Simulation summary

At the rev-vdW-DF2 level, atomic nitrogen incorporated interstitially just below the (100)-oriented Cu surface (least strongly bound atom of the N adlayer (5.1 nm⁻², 3 per cell), lowest-energy site at a depth of up to 2.15 Å, other adatoms remaining on the surface) (remark: this method missed its lab check on pure metals; reference state: metastable, as a structure with two adatoms bonded lies lower) shows an energy difference ΔE with respect to N at the surface adsorption site of 0.88 eV.